orthorhombic LaPSe(010) surface (space group No. 62), 11.6 Å thick layer by LDA → computed band gap 0.00 eV
tetragonal Ga2AlP3 (space group No. 119) by PBEsol → computed band gap 1.47 eV
RuCoGaSi (space group F-43m), neutral Ga-on-Co antisite, 32-atom cell by HSE06 → density of states within about 0.4 eV of the Fermi level 0.317 states/eV per atom
tetragonal TiNi2ZnAl4 (space group No. 139), substitutional vanadium on the titanium site, on 1 of 4 sublattice sites by LDA → density of states within about 0.4 eV of the Fermi level 0.401 states/eV per atom